DFT results

| crystal | space group | case | method | mean of the two principal surface stresses (tension positive) [N/m] |
|---|---|---|---|---|
| TaNbO4 (110) surface | C2/m | outermost layer O, subsurface O and Ta | r2SCAN | 2.2 |
| Ba2Sr3InAl5 (0001) surface | P-6m2 | outermost layer a half-occupied layer of SrIn, subsurface Ba | r2SCAN | 0.6 |